| compound | symmetry | case | functional | remark | static dielectric constant ε$_0$ | lab value |
|---|---|---|---|---|---|---|
| K$_2$CaI$_3$Br | Cm | - | PBEsol | - | 8.6 | - |
| NaLiSrSiO$_4$ | I-4 | -2% biaxial strain in the (001) plane | r2SCAN | - | 8.8 | - |
| Fr$_2$MgTe$_2$ | Ibam | - | r2SCAN | - | 7.8 | - |
| beta-BaHfP$_2$O$_8$ | - | - | r2SCAN | - | 12.2 | - |
| thortveitite-type In$_2$Si$_2$O$_7$ | - | -0.8% uniaxial strain along [010] | r2SCAN | - | 8.7 | - |
| GaSi$_3$C$_3$N | Pm | - | PBEsol | - | 10.8 | - |
| hexagonal Ga$_2$S$_3$ | - | +2% biaxial strain in the (0001) plane | PBEsol | - | 10.3 | unstrained Ga2S3 (γ, F-43m): static permittivity = 7.5 (298 K, infrared reflectivity) |
| RbLi2InBr4Cl2 | P-1 | - | r2SCAN+D3(BJ)-ATM | - | 6.9 | - |
| SrAg$_2$Se$_2$ | I4/mmm | - | PBEsol | doubtful | 30.0 | - |
| alpha-Si3N4 | P31c | - | PBEsol | - | 8.3 | static permittivity = 7.68 (α, CVD, at 35 GHz, density 3.15 g/cm3) |
| Li2O | Fm-3m | +0.8% biaxial strain in the (110) plane | r2SCAN | - | 7.2 | unstrained Li2O (Fm-3m): static permittivity = 6 (at 7-15 GHz, before irradiation, microwave cavity perturbation) |
| Na$_2$HgSe$_2$ | I4/mmm | - | N12 | - | 8.0 | - |
| Sr$_2$La$_2$O$_2$S$_3$ | C2/m | - | PBEsol | - | 12.9 | - |
| cubic BaZrO$_3$ | - | +4.5% shear strain between [110] and [001] | r2SCAN | doubtful: two programs disagree under PBEsol | 56.9 | unstrained BaZrO3 (perovskite, Pm-3m): static permittivity = 40 (ceramic) |
| MgSiO$_3$ | R32 | - | PBEsol | - | 10.7 | MgSiO3 (phase not stated): static permittivity = 6 (ceramic, at 1 MHz) |
| zinc-blende CdS | - | +0.8% uniaxial strain along [111] | LDA | doubtful | 9.8 | unstrained CdS (wurtzite, zincblende): static permittivity = 8.9 (300 K) |
| SrGaAlSe4 | P4/nbm | - | r2SCAN+D3(BJ) | - | 9.2 | - |
| BiGaO$_3$ | Cm | at 6 GPa | r2SCAN | doubtful: two programs disagree under PBEsol | 67.2 | - |
| Li$_2$InGaSe$_4$ | I-4 | - | PBEsol | - | 8.9 | - |
| SrMgPCl | P3m1 | - | PBEsol | - | 9.5 | - |
| Cs$_2$TeO$_4$ | I4/mmm | - | r2SCAN | doubtful: two programs disagree under PBEsol | 20.0 | - |
| Li$_2$RaSiS$_4$ | I-42m | - | PBEsol | - | 9.0 | - |
| Rb$_3$KTe$_2$ | P-4m2 | - | PBEsol | - | 6.1 | - |
| LaAl$_2$LuO$_6$ | P3m1 | - | r2SCAN | - | 13.7 | - |
| Cs$_2$HSeI | P2$_1$/m | - | PBEsol | - | 6.2 | - |
| Ga5P4Sb | Imm2 | - | PBEsol | doubtful | 14.2 | - |
| AuScO$_2$ | R-3m | - | r2SCAN | - | 13.6 | - |
| TeO2 | Fdd2 | +1% biaxial strain in the (001) plane | PBEsol | - | 19.8 | unstrained TeO2 (P41212): static permittivity = 23.4 (single crystal, 298 K) |
| CdPb$_3$Ga$_4$O$_{10}$ | P1 | - | PBEsol | - | 20.0 | - |
| Ca$_2$ThTe$_4$ | Cmmm | - | PBEsol | - | 13.9 | - |
| BeMgCd$_2$TeSe$_3$ | Cm | - | r2SCAN | - | 9.2 | - |
| CaZrPbO$_5$ | P-1 | +2.4% uniaxial strain along [100], other dimensions held | PBEsol | - | 44.3 | - |